According to hybrid DFT (HSE06), an O atom (bonded to 1 H at 0.96 Å and 1 Si at 1.61 Å with an angle of 115°; 3.1 Å from the defect's centre; 4.5 Å into the amorphous SiO2 from the interface) at a Si dangling bond (backed by two O and one Si) with added F (charge 0; 1.6 Å into the amorphous SiO2 from the interface) in a stack of Si(111)–SiO2 interface (remark: one small model of the interface) has a ground-state intrinsic atomic orbital (IAO) charge on the oxygen atom of -0.85 e.
At the hybrid DFT (HSE06) level, an O atom (bonded to 1 C at 1.47 Å and 1 Si at 1.65 Å with an angle of 128°; 5.0 Å from the defect's centre; 1.2 Å into the amorphous SiO2 from the interface) at an O vacancy (charge 0; 0.3 Å into the amorphous SiO2 from the interface) in a stack of SiO2 on 4H-SiC(1-100) (remark: one small model of the interface) shows a ground-state intrinsic atomic orbital (IAO) charge on the oxygen atom of -0.66 e.
At the hybrid DFT (HSE06) level, an added O atom (bonded to 2 Si at 1.60 to 1.63 Å with an angle of 122°; 2.9 Å into the amorphous Si3N4 from the interface) at interstitial O (charge +1; spin moment 1 μB; 2.9 Å into the amorphous Si3N4 from the interface) in a stack of SiO2 over Si3N4 (remark: one small model of the interface; atoms move off their sites) shows a ground-state intrinsic atomic orbital (IAO) charge on the oxygen atom of -0.89 e.
According to hybrid DFT (HSE06), an O atom (bonded to 3 La at 2.26 to 2.56 Å; 2.4 Å from the defect's centre; 5.3 Å into the amorphous La2O3 from the interface) at an O vacancy (charge +1; spin moment 1 μB; 3.5 Å into the amorphous La2O3 from the interface) in a stack of amorphous La2O3/amorphous HfO2 heterostructure (remark: one small model of the interface) has a ground-state intrinsic atomic orbital (IAO) charge on the oxygen atom of -0.75 e.